Q: What does PBEsol give for neutral interstitial O in MgMnCo3O8 (C2) (cell size N_atoms = 26)?
A: The total spin moment per cell is 8 μB and the largest local spin magnetic moment μ_spin is 2.656 μB.

Q: What does LDA give for an As atom occupying a Si lattice site (site 4 of 4) in SnGe5Si2 (P3m1) (site fraction 1/12) (remark: doubtful: it includes the strain energy of another functional's geometry)?
A: The substitution energy E_sub is 0.41 eV.

Q: What does r²SCAN give for an Al atom occupying a Fe lattice site in Heusler FeCo2Ge (site fraction 1/8)?
A: The lattice parameter along the a axis is 5.699 angstrom, the average distance from the dopant site to its 8 nearest neighbors is 2.486 angstrom and the relative change in volume per atom is -0.201 %.

Q: What does HISS give for Na3Sr3La3O2F16 (P1) (close dopant pair)?
A: The theoretical maximum gap around the Fermi energy is 7.039 eV and the theoretical occupied-unoccupied gap is 7.039 eV.

Q: What does HSE06 give for a Ga atom occupying a Si lattice site in WCoGe2Si2 (P4/mmm) (x_Ga = 12.5%)?
A: The average DOS within approximately ±0.4 eV of the Fermi level is 0.174 states/eV per atom.

Q: What does HSE06 give for the (100) Cr8N surface (P42/mnm) (t_film = 8.2 Å) (remark: doubtful: it includes the strain energy of another functional's geometry)?
A: The surface energy γ is 3.45 J/m2.

Q: What does LDA give for an Au atom occupying a Mg lattice site in CaMgAg4 (F-43m) (site fraction 1/4)?
A: The average DOS within approximately ±0.4 eV of the Fermi level is 0.465 states/eV per atom.

Q: What does optB88-vdW give for a Na atom occupying a K lattice site in Rb3KAg2Sb2 (Pm) (site fraction 1/4) (remark: doubtful: it includes the strain energy of another functional's geometry)?
A: The substitution energy E_sub is 0.37 eV.

Task: estimate the r²SCAN result for a Cu atom occupying a Fe lattice site in Co2FeAl (Fm-3m) (site fraction 1/8).
Answer: average DOS within approximately ±0.4 eV of the Fermi level 0.396 states/eV per atom, spin polarization ratio near the Fermi energy -11.43 %, total spin moment per cell 38.94 μB and largest local spin magnetic moment μ_spin 2.981 μB

Task: estimate the r²SCAN+rVV10 result for the (110) NbCr surface (Pm-3m) (t_film = 6.5 Å).
Answer: theoretical bandgap 0.00 eV

Task: estimate the HSE06 result for a neutral Rh vacancy (site 1 of 2) in Rh3Pt (I4/mmm) (cell size N_atoms = 32).
Answer: average DOS within approximately ±0.4 eV of the Fermi level 1.062 states/eV per atom

Q: What does OFR2 give for Mg3MoN4 (C2/m)?
A: The theoretical maximum gap around the Fermi energy is 1.780 eV and the theoretical occupied-unoccupied gap is 1.780 eV.

Task: estimate the r²SCAN+rVV10 result for the (100) La2Ir2Ni surface (Immm) (t_film = 6.4 Å).
Answer: average DOS within approximately ±0.2 eV of the Fermi level 0.990 states/eV per atom

Q: What does revTPSS give for a neutral Te vacancy (site 1 of 2) in CsCrTe2 (R3m) (28-atom host supercell, chemical potentials taken from the elemental phases) (remark: doubtful: it includes the strain energy of another functional's geometry)?
A: The formation enthalpy is 2.38 eV.

Task: estimate the PBEsol result for the (11-20) Sc2AsSb surface (R-3m) (t_film = 3.9 Å).
Answer: surface energy γ 1.10 J/m2

Q: What does r²SCAN give for an Al atom occupying a Si lattice site in Pt5AgSi (P4/mmm) (site fraction 1/4)?
A: The average DOS within approximately ±0.4 eV of the Fermi level is 0.689 states/eV per atom.

Task: estimate the PBEsol result for a Pd atom occupying an Au lattice site (next to 10 Au and 2 Cr) in CrAu8 (I4/mmm) (site fraction 1/24).
Answer: substitution energy E_sub -0.35 eV

Task: estimate the HSE06 result for Ti substituting for Hf in Ca3HfPd4 (P4/mmm) (1 in 4).
Answer: substitution energy E_sub 0.63 eV

Q: What does r²SCAN+rVV10 give for neutral Cu on the Sn site in CuSnBiSe3 (P21/m) (cell size N_atoms = 24)?
A: The total spin moment per cell is 1 μB and the largest local spin magnetic moment μ_spin is 0.225 μB.

Q: What does LDA give for a Bi atom occupying a Te lattice site (site 1 of 4) in AuGaTe2 (P1) (site fraction 1/12) (remark: doubtful: it includes the strain energy of another functional's geometry)?
A: The substitution energy E_sub is 0.48 eV.

Task: estimate the r²SCAN+SOC result for Sc6SiSe3S2 (C2/m) (remark: doubtful: it includes the strain energy of another functional's geometry).
Answer: ΔE_f -1.82 eV/atom

Q: What does r²SCAN+rVV10 give for a Pt atom occupying a Ni lattice site in HfTiNi4 (F-43m) (site fraction 1/16)?
A: The average DOS within approximately ±0.4 eV of the Fermi level is 0.958 states/eV per atom.

Q: What does PBEsol give for Ni2CuAl5 (R3m)?
A: The average DOS within approximately ±0.4 eV of the Fermi level is 0.456 states/eV per atom.

Q: What does r²SCAN give for TaNbW4Mo2 (P-4m2)?
A: The average DOS within approximately ±0.4 eV of the Fermi level is 0.409 states/eV per atom.